DFT results

We ran r2SCAN+rVV10 on the band of the rock of CH3 bonded to Si (2 modes per cell) at the reacting site after the step O-H* + SiMe2(NMe2)2 → O-SiMe(NMe2)2* + CH4 on α-cristobalite SiO2(101) surface with 4.9 single silanol groups per nm² (in-plane cell area of 1.6 nm²) (remark: not checked against measurements; the product may have lower forms) and found that its infrared intensity (per cell, field normal to the surface) is 18 km/mol. When the band of the antisymmetric C-H stretch of CH3 bonded to Si (2 modes per cell) at the reacting site after the step SiH3CH3(g) → SiH2CH3* + H* (at two bonded surface atoms (bare Si and bare Si)) on otherwise H-covered Si(110) (1.3 nm² cell) is calculated with GGA-PBEsol (remark: not checked against measurements; the product may have lower forms), the infrared intensity (per cell, field normal to the surface) is 0.8 km/mol. We ran GGA-PBEsol on the band of the antisymmetric Mo-O stretch of O bonded to two Al and Mo (mixed with the bend of OH bonded to two Al; skeletal bend at Al bonded to six O; one mode per cell) at the reacting site after the step O-H* + O-MoF5* → (O)2MoF4* + HF (earlier: MoF6 binds at O-H and loses F as HF) on hydroxylated α-Al2O3(0001), with 15.3 bridging OH per nm² (1.4 nm² cell) (remark: not checked against measurements; the product may have lower forms; less sure, as it couples to atoms that were held) and found that its infrared intensity (per cell, field normal to the surface) is 27 km/mol. We ran GGA-PBEsol on the band of the scissor of NH2 bonded to Si (4 modes per cell) at the reacting site before the step N-H* + Hf(MeCp)2Me(OMe) → N-Hf(MeCp)2(OMe)* + CH4 on β-Si3N4(0001) with NH2 and NH coverages of 6.0 and 6.0 nm⁻² (in-plane cell area of 1.5 nm²) (remark: not checked against measurements; rough, from few k-points) and found that its infrared intensity (per cell, summed over both in-plane directions) is 46 km/mol. When the band of the antisymmetric C-F stretch of CF bonded to C and two F (mixed with the skeletal bend at C bonded to C and three F; the lower in wavenumber of 2 such; one mode per cell) at the reacting site after the step OH* + CF3COOH → O2CCF3* + H2O on hydroxylated monoclinic HfO2(-111), with 2.3 terminal OH and 2.3 bridging OH per nm² (1.3 nm² cell) is calculated with GGA-PBEsol (remark: not checked against measurements; the product may have lower forms), the infrared intensity (per cell, field normal to the surface) is 6.9 km/mol. We ran rev-vdW-DF2 on the band of the bend of GeH bonded to three Ge (4 modes per cell) at the reacting site before the step H2S(g) → SH* + H* (at two bonded surface atoms (bare Ge and bare Ge)) on otherwise H-terminated Ge(110) (in-plane cell area of 1.4 nm²) (remark: not checked against measurements) and found that its infrared intensity (per cell, field normal to the surface) is 3.4 km/mol. We ran r2SCAN+rVV10 on the band of the antisymmetric deformation of CH3 bonded to C (2 modes per cell) at the reacting site before the step Et* + H* → C2H6 (earlier: C2H6 dissociates at a bond to H) on clean Ru(0001) (in-plane cell area of 1.0 nm²) (remark: not checked against measurements) and found that its infrared intensity (per cell, field normal to the surface) is 0.1 km/mol.